DFT results

Calculations on the band of the bend of OH bonded to two Zn (the higher in wavenumber of 2 such; one mode per cell) at the reacting site after the step O-H* + HfCl4 → O-HfCl3* + HCl on amorphous InGaZnO₄ slab bearing 6.9 OH per square nanometer of surface (1.2 nm² supercell) with PBEsol (remark: not checked against measurements; one small patch, and a learned potential made the glass; the product may have lower forms; rough, from few k-points) yield an infrared intensity (per cell, summed over both in-plane directions) of 130 km/mol. With r²SCAN+rVV10, we obtain for the band of the bend of CH bonded to two C and Hf (mixed with the C-C stretch of CH bonded to two C and Hf; the 4th highest in wavenumber of 6 such; 4 modes per cell) at the reacting site after the step O-H* + HfCp2Me2 → O-Hf(C5H5)2Me* + CH4 on α-cristobalite SiO2(101) with 4.9 single silanols per nm² (1.6 nm² cell) (remark: not checked against measurements; the product may have lower forms) an infrared intensity (per cell, field normal to the surface) of 120 km/mol. Calculations on the band of the antisymmetric deformation of CH3 bonded to Si (6 modes per cell) at the reacting site after the step SiMe3Cl → SiMe3* + Cl* on clean silicon (100) surface with p(2×2) dimer buckling (1.2 nm² supercell) with PBEsol (remark: not checked against measurements; the product may have lower forms) yield an infrared intensity (per cell, field normal to the surface) of 4.5 km/mol. With PBEsol, we obtain for the band of the antisymmetric N-H stretch of hydrogen-bonded NH2 bonded to Hf and Si (one mode per cell) at the reacting site before the step N-H* + N-HfCl3* → (N)2HfCl2* + HCl (earlier: HfCl4 binds at N-H and loses Cl as HCl) on β-Si₃N₄(0001) with NH₂ and NH coverages of 6.0 and 6.0 nm⁻² (1.5 nm² supercell) (remark: not checked against measurements) an infrared intensity (per cell, field normal to the surface) of 41 km/mol. Calculations on the band of the antisymmetric W-F stretch of F bonded to W (one mode per cell) at the reacting site after the step WF6 → WF5* + F* on O/Ru(0001) at θ = 1/4 ML, hcp hollow sites, (2×2) (1.0 nm² supercell) with PBEsol (remark: not checked against measurements; the product may have lower forms) yield an infrared intensity (per cell, field normal to the surface) of 2.1 km/mol.